First-principles data

Calculations on subsurface oxygen occupying an interstitial position in Pd(111) (9 O adatoms per cell (15.1 nm⁻²), the most weakly bound one moved to its preferred subsurface site no deeper than 2.15 Å while the rest remain adsorbed) with rev-vdW-DF2 (remark: a host atom moved far off its site; metastable, as a structure with a displaced host atom lies over 1 eV lower) yield a h_O above the clean-surface top atomic plane of -0.51 Å, a distance between O and the closest Pd atom of 1.93 Å, a d(O–O) to the nearest other atom of the adlayer of 2.65 Å and a Bader charge on O of -0.73 e.
With rev-vdW-DF2, we obtain for the O in-diffusion saddle point for the mixed Si–Ti termination of Ti$_5$Si$_3$(0001) (end states: most stable surface site and most stable subsurface site down to 2.15 Å, moving atom: the most weakly adsorbed of 5 O per cell (10.4 nm⁻²), others remain adsorbed) (remark: the saddle leads to a state with another adatom moved) a h_O above the clean-surface top atomic plane of -0.08 Å, a distance between O and the closest Si atom of 1.71 Å, a distance between O and the closest Ti atom of 1.88 Å, a d(O–O) to the nearest other atom of the adlayer of 2.35 Å and a Bader charge on O of -1.39 e.
With rev-vdW-DF2, we obtain for subsurface oxygen occupying an interstitial position in Ru(10$\bar{1}$1) (least tightly bound of 3 adsorbed O per cell (4.5 per nm²), incorporated at its most favorable site 2.15 to 4.3 Å into the slab, with the others kept on the surface) a h_O above the clean-surface top atomic plane of -3.51 Å, a distance between O and the closest Ru atom of 1.89 Å, a d(O–O) to the nearest other atom of the adlayer of 5.77 Å and a Bader charge on O of -0.92 e.
Calculations on Ni/Si-terminated NiSi(010) with O in a subsurface interstitial position (b < a < c setting, least strongly bound O of an adlayer of 5.2 nm⁻² (3/cell), others kept on the surface, lowest-energy site at 2.15 to 4.3 Å depth) with rev-vdW-DF2 (remark: metastable, as a structure with a displaced host atom lies lower) yield a h_O above the clean-surface top atomic plane of -3.07 Å, a distance between O and the closest Si atom of 1.71 Å, a distance between O and the closest Ni atom of 2.02 Å, a d(O–O) to the nearest other atom of the adlayer of 5.28 Å and a Bader charge on O of -1.50 e.
Calculations on the transition state for diffusion of O into the Si-terminated hexagonal MoSi2(10-11) surface (O at 1.4 at./nm², between its strongest binding sites 0 to 2.15 Å and 2.15 to 4.3 Å under the surface) with rev-vdW-DF2 yield a h_O above the clean-surface top atomic plane of -2.92 Å, a distance between O and the closest Si atom of 1.69 Å, a distance between O and the closest Mo atom of 2.16 Å and a Bader charge on O of -1.64 e.
With rev-vdW-DF2, we obtain for O in a subsurface interstice of ferromagnetic Co(0001) (least tightly bound of 2 adsorbed O per cell (4.2 per nm²), incorporated at its most favorable site 2.15 to 4.3 Å into the slab, with the others kept on the surface) a h_O above the clean-surface top atomic plane of -2.87 Å, a distance between O and the closest Co atom of 1.90 Å, a d(O–O) to the nearest other atom of the adlayer of 4.41 Å, a Bader charge on O of -1.06 e and a change in the slab's total magnetization of 0.3 μB.